First-principles data

[PBE0-D3(BJ) on r2SCAN+rVV10 geometries] amorphous SiO2 with one OH group to six Si (modelled as Si36O75H6), one HCl molecule (remark: not checked against measurements; the glass is a bond-switching model): ΔE_sol (free gas → lowest-energy site, negative if exothermic, median over 5 cells) = -0.46 eV
[PBE0-D3(BJ) on r2SCAN+rVV10 geometries] amorphous Si36N22C28H54 (SiCN:H, [H] = 39 at.%), one Ar atom (remark: not checked against measurements; the glass is a bond-switching model): ΔE_sol (free gas → lowest-energy site, negative if exothermic, median over 5 cells) = -0.21 eV
[r2SCAN+rVV10] organosilicate glass (SiCOH) with 25% of the bridging O atoms replaced by CH2 (Si32C16O48H32 supercell), one HCl molecule (remark: not checked against measurements; the glass is a bond-switching model): ΔE_sol (free gas → lowest-energy site, negative if exothermic, median over 5 cells) = -0.50 eV, incorporation energy with zero-point correction at the most stable site (from the free gas, negative if exothermic, median over 5 cells) = -0.45 eV
[r2SCAN+rVV10] hydrogenated amorphous silicon carbonitride (SiCN:H) with 21% H (modelled as Si46N32C26H28), one HF molecule (remark: not checked against measurements; the glass is a bond-switching model; for the intact gas, which may also react with the glass): ΔE_sol (free gas → lowest-energy site, negative if exothermic, median over 5 cells) = -0.78 eV, incorporation energy with zero-point correction at the most stable site (from the free gas, negative if exothermic, median over 5 cells) = -0.72 eV
[r2SCAN on r2SCAN+rVV10 geometries] carbon-doped oxide (SiCOH) with two CH3 for every three Si (amorphous Si27C18O45H54 model), one Xe atom (remark: not checked against measurements; the glass is a bond-switching model): ΔE_sol (free gas → lowest-energy site, negative if exothermic, median over 5 cells) = 0.10 eV
[r2SCAN+rVV10] B/P co-doped amorphous silica (3 B and 2 P per 14 Si, Si28B6P4O75 supercell), one CO molecule (remark: not checked against measurements; the glass is a bond-switching model): ΔE_sol (free gas → lowest-energy site, negative if exothermic, median over 5 cells) = -0.31 eV, incorporation energy with zero-point correction at the most stable site (from the free gas, negative if exothermic, median over 5 cells) = -0.28 eV
[PBE0-D3(BJ) on r2SCAN+rVV10 geometries] densified form of amorphous SiO2, one Cl2 molecule (remark: not checked against measurements; the glass is a bond-switching model; for the intact gas, which may also react with the glass): ΔE_sol (free gas → lowest-energy site, negative if exothermic, median over 5 cells) = 0.31 eV
[r2SCAN on r2SCAN+rVV10 geometries] glassy phosphosilicate network of composition Si32P4O74 with 0.125 P atoms per Si, one H2O molecule (remark: not checked against measurements; the glass is a bond-switching model): ΔE_sol (free gas → lowest-energy site, negative if exothermic, median over 5 cells) = -0.40 eV
[r2SCAN on r2SCAN+rVV10 geometries] organosilicate glass (SiCOH) with one methyl group to three Si (modelled as Si30C10O55H30), one He atom (remark: not checked against measurements; the glass is a bond-switching model): ΔE_sol (free gas → lowest-energy site, negative if exothermic, median over 5 cells) = 0.00 eV
[rev-vdW-DF2 on r2SCAN+rVV10 geometries] a-SiO_x with x = 1.75 (simulation cell: Si40O70), one H2 molecule (remark: not checked against measurements; the glass is a bond-switching model): ΔE_sol (free gas → lowest-energy site, negative if exothermic, median over 5 cells) = -0.14 eV
[r2SCAN on r2SCAN+rVV10 geometries] amorphous Si40O40N18C10H14 cell representing SiOCN with 11 at.% H, one Kr atom (remark: not checked against measurements; the glass is a bond-switching model): ΔE_sol (free gas → lowest-energy site, negative if exothermic, median over 5 cells) = -0.09 eV
[r2SCAN on r2SCAN+rVV10 geometries] Ga2O3 with an amorphous structure, one H2 molecule (remark: not checked against measurements; a learned potential made the glass; for the intact gas, which may also react with the glass; in some cells a lower site may be missing): ΔE_sol (free gas → lowest-energy site, negative if exothermic, median over 5 cells) = 0.19 eV
[r2SCAN on r2SCAN+rVV10 geometries] amorphous SiBCN with 8% H (modelled as Si28B24N54C8H10), one CH4 molecule (remark: not checked against measurements; the glass is a bond-switching model; for the intact gas, which may also react with the glass; in some cells counted from a lower form of the glass): ΔE_sol (free gas → lowest-energy site, negative if exothermic, median over 5 cells) = -0.10 eV
[PBE0-D3(BJ) on r2SCAN+rVV10 geometries] organosilicate glass (SiCOH) with CH3/Si = 1 (Si22C22O33H66 model), one triplet O2 molecule (remark: not checked against measurements; the glass is a bond-switching model; the search can miss sites where the gas takes an electron or reacts): ΔE_sol (free gas → lowest-energy site, negative if exothermic, median over 5 cells) = -0.16 eV